Calculated properties

Calculations on ZrTiVTe<sub>6</sub> [#8] with rVV10 (remark: not the ground state) yield a formation enthalpy of -0.54 eV atom⁻¹. With MS1, we obtain for MnTe<sub>3</sub> [#11] (remark: doubtful: it includes the strain energy of another functional's geometry) a formation enthalpy of -0.10 eV atom⁻¹. Calculations on LiAuSe [#63] with PET-MAD-S 1.6 (machine-learned potential) yield a formation enthalpy of -0.71 eV atom⁻¹. Calculations on ordered Mg<sub>2</sub>PdGa<sub>0.5</sub>Al<sub>0.5</sub> [#189] with PET-MAD-S 1.6 (machine-learned potential) yield a formation enthalpy of -0.50 eV atom⁻¹. With optB88-vdW, we obtain for Pt5AgSe [P4/mmm] (remark: doubtful: it includes the strain energy of another functional's geometry) a formation enthalpy of 0.08 eV atom⁻¹. With SCAN, we obtain for Mn<sub>6</sub>BSi<sub>2</sub> [#189] (spins ferromagnetic) a formation enthalpy of -0.32 eV atom⁻¹. Calculations on Rb<sub>2</sub>ZnGeSe<sub>4</sub> [#125] with DFT (LDA) (remark: doubtful: it includes the strain energy of another functional's geometry) yield a formation enthalpy of -0.81 eV atom⁻¹. Calculations on B<sub>5</sub>AlN<sub>4</sub>P<sub>2</sub> [#146] with DFT (r2SCAN) yield a formation enthalpy of -0.67 eV atom⁻¹.